Calculated properties

Task: estimate the r2SCAN result for YLi₂AtO₆ (#148).
Answer: Vzz at the At nucleus -1.12 ×10²¹ V/m², (Vxx − Vyy)/Vzz at the At site 0.00, Vzz at the O nucleus 14.5 ×10²¹ V/m², (Vxx − Vyy)/Vzz at the O site 0.07, absolute value of the nuclear quadrupole coupling constant of oxygen 8.96 MHz and highest zero-field quadrupole resonance frequency of the O nuclei 2.68 MHz

Q: What does r2SCAN give for Au₃PtSr₄ (#25)?
A: The Sr 4d PDOS at EF (states/eV/Sr atom) is 0.51, the Pt 5d PDOS at EF (states/eV/Pt atom) is 0.12 and the Au 5d PDOS at EF (states/eV/Au atom) is 0.038.

Q: What does r2SCAN give for ZnRuZr₂ (#123)?
A: The V/N is 18 Å^3/atom.

Task: estimate the r2SCAN+rVV10 result for InYbCsTe₃ (#63).
Answer: unscreened plasma frequency 1.09 eV, root-mean-square Fermi velocity 1.62 ×10⁵ m/s, bulk resistivity × electron mean free path 127 ×10⁻¹⁶ Ω m², ħω_p,min 0.15 eV, largest intraband plasma frequency 1.65 eV and best-axis ρλ 55.9 ×10⁻¹⁶ Ω m²

Q: What does r2SCAN give for Ga₃Au₃Y (#11)?
A: The volume-normalised absorption cross-section of a small spherical particle in water over 400–700 nm is 14 μm²/μm³ and the volume-normalised absorption cross-section of a small spherical particle in water over 700–1350 nm is 4.3 μm²/μm³.

Task: estimate the r2SCAN+U result for MgCm2VO6 (C2/m).
Answer: NN V–O separation 1.88 angstrom, NN Mg–O separation 2.02 angstrom and nearest-neighbour distance d(Cm–O) 2.35 angstrom

Task: estimate the r2SCAN result for InAg₅F₈ (#12).
Answer: E_above_hull 42 meV/atom, atomisation energy per atom 3.30 eV/atom and ρ 6.11 g/cm³

Q: What does r2SCAN+rVV10 give for Ba3Pt (Cmmm) (remark: elastically unstable)?
A: The ρ is 5.03 g/cm³.